NbWMoS6 (space group Cm)
functional: GFN1-xTB (tight binding)
average DOS within approximately ±0.2 eV of the Fermi level: 0.649 states/eV per atom

Ba2BiVO6 (space group Pm)
functional: DFT-PBEsol
ΔHf: -2.2 eV/atom

ZrTaSi2 (space group Pm)
functional: DFT-PBE
average DOS within approximately ±0.4 eV of the Fermi level: 0.443 states/eV per atom

InNbS4 (space group Cmmm), 6 GPa
functional: DFT-PBE
cell volume per atom: 21 A^3/atom

LiBiTeO6 (space group Imma)
functional: PET-MAD-S 1.6+D3(BJ) (machine-learned potential)
cell volume per atom: 15 A^3/atom

GeS2, sheet
functional: revPBE+D3(BJ)
theoretical minimum direct band gap: 1.668 eV

ordered CdS0.5Se0.5 (space group P3m1)
functional: HSE06@PBE
theoretical band gap Eg: 1.4 eV

Mn6IrPt (space group P-6m2), +1% biaxial strain in the (0001) plane
functional: DFT-PBE
cell volume per atom: 12 A^3/atom

B2 AuMg, +1.2% [001] uniaxial strain
functional: EAM (force field)
remark: without LO-TO splitting
ω_max(Γ): 260 cm^-1

InGa3Te4 (space group P3m1)
functional: DFT-PBEsol
average DOS within approximately ±0.2 eV of the Fermi level: 0.023 states/eV per atom

Cd2TiSnO6 (space group R3), +0.8% biaxial strain in the (0001) plane
functional: DFT-r2SCAN
E(ε) − E(0): 1.543 meV per atom
⟨σ∥⟩ (tension positive): 2.620 GPa

W2MoO9 (space group Cmmm)
functional: DFT-PBE
remark: doubtful: it includes the strain energy of another functional's geometry
ΔHf: -2.1 eV/atom

ordered In0.5Ga0.5Sb (space group P3m1)
functional: DFT-PBEsol
remark: without LO-TO splitting
ω_max(Γ): 204 cm^-1

La3BiAl2O9 (space group P4/mmm)
functional: PW91
remark: doubtful
average DOS within approximately ±0.4 eV of the Fermi level: 0.292 states/eV per atom

CaCd2As2 (space group P-3m1), -1.5% biaxial strain in the (0001) plane
functional: WC
lowest optical-branch frequency at the BZ center (negative for an imaginary mode): 70.18 cm^-1

PdSe (space group P42/mmc)
functional: PET-OMat-S (machine-learned potential)
single-crystal elastic constant C44: 8.95 GPa
νH: 0.420
isotropic aggregate VP: 3.649 km/s
shear sound speed (polycrystalline): 1.351 km/s
Debye temperature ΘD from the average sound velocity: 161.6 K